| formula | symmetry | case | functional | remark | result |
|---|---|---|---|---|---|
| Fe₅CoPt₄ (110) | Pmmm | 6.5 Å film | optB88-vdW | doubtful: it includes the strain energy of another functional's geometry | specific surface energy 2.17 J m⁻² |
| HfNbSn2S8 | - | neutral Sn vacancy (site 2 of 2) in a sheet, 36-atom cell | PBEsol | - | electronic DOS in a window of about ±0.4 eV centered on the Fermi energy 0.265 states/eV per atom |
| Sn₄BiTe₅ | I4/m | - | optB86b-vdW | doubtful: it includes the strain energy of another functional's geometry | enthalpy of formation -0.26 eV/atom |
| Lu2Pt | Pnma | (010) surface, 9.2 Å film | rMS-RPBEl | - | electronic DOS in a window of about ±0.4 eV centered on the Fermi energy 0.879 states/eV per atom |
| Nb₅Mn (110) | P4/mmm | 9.0 Å film | PBEsol | - | theoretical energy band gap 0.00 eV |
| SrAl (112̄0) | R3̄m | 11.2 Å film | r2SCAN+rVV10 | - | specific surface energy 0.81 J m⁻² |
| V₁₂Al₃Ge | Pmmm | Vac_V[0] defect (site 3 of 5), 32-atom cell, from the pure elements | PBEsol | - | defect formation energy 2.54 eV |
| Be₂SSe | P4̄m2 | P_S defect, 1 in 16 | HSE12 | - | theoretical maximum gap around the Fermi energy 2.252 eV; theoretical electronic gap between occupied and empty levels 1.076 eV; cell spin magnetic moment 1 μ_B; largest single-site spin moment (m_max) 0.267 μ_B |
| Ti₃Pd₄ (001) | I4/mmm | 10.2 Å film | MS-PBEl | - | WF 3.34 eV |
| MnSn₂O₂Cl₂ | - | Te_Cl defect in a sheet, 1 in 10 | r²SCAN | not the ground state | theoretical maximum gap around the Fermi energy 1.571 eV; theoretical electronic gap between occupied and empty levels 0.065 eV |
| Sr₂SeBr₂ | R3̄m | 2D sheet, 3 layers | PBEsol+D3(BJ)+SOC | - | ionization potential (IP) 6.56 eV |
| Ag₉Cu (110) | C2/m | 11.2 Å film | r²SCAN | - | electronic DOS in a window of about ±0.2 eV centered on the Fermi energy 0.293 states/eV per atom |
| Zr6Ti10PN15 | C222 | - | PBEsol | - | electronic DOS in a window of about ±0.4 eV centered on the Fermi energy 0.413 states/eV per atom |
| Mg₂SnZnO₄ | Pmm2 | Cu_Zn defect, 1 in 4 | mBEEF | doubtful: it includes the strain energy of another functional's geometry | substitution energy 1.69 eV |
| Sr₂BiF₂ | I4/mmm | Biᵢ[0] defect, 25-atom cell | PBEsol | - | electronic DOS in a window of about ±0.4 eV centered on the Fermi energy 0.158 states/eV per atom |
| ZrSnPtS6 | P3m1 | Sb substituting for S (site 2 of 6), 1 in 24 | HSE06+D3(BJ) | doubtful | cell spin magnetic moment 1 μ_B |
| W2GeSi3 | P21/m | neutral Si vacancy (site 1 of 3), 24-atom cell | r²SCAN | - | mean outward NN displacement Δr around the defect -0.031 Å; largest atomic shift in the host crystal 0.143 Å |
| YNbIr₂Sb₂ | Pmn2₁ | - | r²SCAN | - | mean atomic volume 21.5 Å³ per atom |
| Cs₂InBr₅ | I4mm | - | SG4 | - | mean atomic volume 41.7 Å³ per atom |
| Li₂PbO₃ | - | thin film exposing the (010) face, about 14 Å thick, with Zr for the outermost Pb | HSE06 | - | ionization potential (IP) 6.52 eV |
| Ni3Cu2Al5 | Cmmm | - | PET-OMat-S (machine-learned potential) | without LO-TO splitting | highest phonon wavenumber at q = 0 (without LO–TO splitting) 335 cm^-1 |
| UAsS (100) | P4/nmm | 5.7 Å film | PBEsol | - | electronic DOS in a window of about ±0.2 eV centered on the Fermi energy 2.001 states/eV per atom; spin polarisation in the vicinity of the Fermi level 83.46 %; largest single-site spin moment (m_max) 1.925 μ_B |
| Mg₂Hg₂SeTe₃ | Pm | - | LAK | - | direction-averaged hole mass m_h (harmonic mean) 0.320 m_0 |
| CaPb (110) | P4/mmm | 20.1 Å film | LDA | - | electronic DOS in a window of about ±0.2 eV centered on the Fermi energy 0.503 states/eV per atom |